First-principles data

compound & space group & method & computed band-gap energy [eV] \\
\hline
orthorhombic NO$_{3}$Br & P2$_{1}$2$_{1}$2$_{1}$, No. 19 & HSE06+D3 & 3.97 \\
rhombohedral W$_{2}$Ba$_{3}$O$_{9}$ & R-3c, No. 167 & HSE06 & 5.03 \\
tetragonal TaCu$_{2}$AgS$_{4}$ & P-42m, No. 111 & r²SCANh & 2.69 \\
monoclinic Ru$_{2}$NaK$_{3}$O$_{8}$ & C2/c, No. 15 & r2SCAN & 1.26 \\